When NbMo2Se4 (C2/m) (+3% uniaxial strain along [001]) is calculated with PBE, the density of states within about 0.2 eV of the Fermi level is 0.521 states/eV per atom, the energy relative to the unstrained cell is 5.709 meV/atom and the uniaxial stress, positive in tension is 3.218 GPa.